Simulation summary

1. KBaCu₂Sb₂(1 1 1̄) in P2₁/c: r2SCAN+rVV10 surface formation energy 0.69 J/m2
2. WMoO6 in Pc, (010) surface: r2SCAN surface formation energy 0.31 J/m2
3. CuHg₂GaTe₄(0 1 0) in Pmn2₁: r2SCAN+rVV10 surface formation energy 0.27 J/m2
4. Sc₆Mg₂Zn(0 0 1) in I4/mmm: LDA surface formation energy 1.03 J/m2
5. sodium sulfite(011̄2) in P3̄: r2SCAN+rVV10 surface formation energy 0.58 J/m2
6. ZnGaGeN₃(1 1 0) in Pna2₁: r2SCAN surface formation energy 1.74 J/m2
7. calcium nitride(0 0 1) in Pbca: r2SCAN surface formation energy 0.90 J/m2
8. NiBeP(1 0 0) in Pnma, no spin: r2SCAN surface formation energy 0.23 J/m2